Computed values

crystal & space group & system & theory & result \\
\hline
La3SnP4 & Pm-3m & - & PBEsol & bulk modulus 74 GPa \\
CuTaTi & P4/nmm & 9 GPa & PBEsol & density of states within about 0.2 eV of the Fermi level 0.860 states/eV per atom \\
Cu₃V & P4/mmm & - & r²SCAN+SOC & density of states within about 0.4 eV of the Fermi level 0.668 states/eV per atom \\
V₂PbSrO₈ & P3̄ & at the lattice parameters of SrGeV₂O₈ & HSE06+BSE & binding energy of the lowest direct exciton 0.986 eV; energy of the lowest bright exciton 3.307 eV; refractive index at 589 nm with excitons 2.199 \\